Calculated properties

r2SCAN predicts that the (113) surface of Zr4Si7 (space group P-4m2) has a surface energy per unit area of 1.7 J/m2.
r2SCAN gives the (321) surface of Fe3Pt (space group Pm-3n) a surface energy per unit area of 2.3 J/m2.
r2SCAN gives the (10-12) surface of La4InO3 (space group P63/mmc) a surface energy per unit area of 0.8 J/m2.
r2SCAN gives Hf3Be2C4 (100) (space group Pnnm) a surface energy per unit area of 2.1 J/m2.
r2SCAN gives BaW6Br3Cl11 (112) (space group P1) a surface energy per unit area of 0.2 J/m2.
r²SCAN+rVV10 gives BiSn3Te2 (0001) (space group P-3m1) a surface energy per unit area of 0.2 J/m2.
r²SCAN+rVV10 gives the (11-1) facet of silver thiophosphate (Ag3PS4) (space group Cm) (remark: may be polar) a surface energy per unit area of 0.5 J/m2.
r2SCAN gives the (310) surface of Ti2PoO6 (space group C2/c) a surface energy per unit area of 0.7 J/m2.
r2SCAN gives the (001) surface of ScTi2Ru3 (space group P4/mmm) a surface energy per unit area of 2.4 J/m2.
r2SCAN predicts that the (111) surface of Li2Zn3GeP4 (space group I-42m) (remark: may be polar) has a surface energy per unit area of 0.8 J/m2.
r²SCAN+rVV10 gives the (110) surface of SbNOF6 (space group P1) a surface energy per unit area of 0.2 J/m2.
r2SCAN predicts that ordered Cd0.5Zn0.5Al2O4 (100) (space group F-43m) (remark: may be polar) has a surface energy per unit area of 1.9 J/m2.
PBEsol gives the (0001) surface of BaMgBe4 (space group P6/mmm) a surface energy per unit area of 0.9 J/m2.
r2SCAN predicts that LaRu2Sn2 (104) (space group P4/nmm) has a surface energy per unit area of 1.2 J/m2.
r2SCAN predicts that the (13-3) surface of Hg5CdS6 (space group Cm) has a surface energy per unit area of 0.3 J/m2.
r2SCAN predicts that SrHg3Ti4O12 (211) (space group Im-3) has a surface energy per unit area of 1.1 J/m2.
r2SCAN gives the (100) surface of SrCaTi2Pd4Sb4 (space group I-4) (remark: may be polar) a surface energy per unit area of 0.9 J/m2.
r2SCAN gives the (100) surface of KFeS2 (space group C2/m) a surface energy per unit area of 0.2 J/m2.
r²SCAN+rVV10 gives the (10-17) facet of thallium antimony telluride (TlSbTe2) (space group R-3m) a surface energy per unit area of 0.3 J/m2.
r2SCAN predicts that Ni8BeGe3 (013) (space group Pm) (no spin) has a surface energy per unit area of 1.8 J/m2.
r2SCAN gives IrAlSi6 (0001) (space group R-3m) a surface energy per unit area of 1.2 J/m2.
r2SCAN predicts that Zr4CN3 (01-13) (space group P3m1) has a surface energy per unit area of 2.1 J/m2.
r²SCAN+rVV10 predicts that PtSbSe (100) (space group P213) has a surface energy per unit area of 0.6 J/m2.
r²SCAN+rVV10 predicts that ordered Zr0.25Ti0.75O2 (102) (space group I-42d) has a surface energy per unit area of 1.2 J/m2.
r2SCAN gives Ba2Te7O16 (100) (space group C2) a surface energy per unit area of 0.3 J/m2.
r2SCAN predicts that CsSc2SbO6 (0001) (space group R-3) (remark: may be polar) has a surface energy per unit area of 0.8 J/m2.
r2SCAN gives Nb19Ge5 (100) (space group P2/m) a surface energy per unit area of 2.2 J/m2.
PBEsol gives Re2IrAl2 (105) (space group I4/mmm) a surface energy per unit area of 2.7 J/m2.
r2SCAN gives the (001) surface of TiSi2O6 (space group C2) a surface energy per unit area of 0.6 J/m2.
r2SCAN gives the (010) surface of SrCaSn2O6 (space group Pmc21) a surface energy per unit area of 1.4 J/m2.
r²SCAN+rVV10 gives ZnCo2Se4 (001) (space group C2/m) (no spin) a surface energy per unit area of 0.5 J/m2.
LDA gives ordered U2W0.5Mo0.5 (10-12) (space group P6/mmm) a surface energy per unit area of 2.6 J/m2.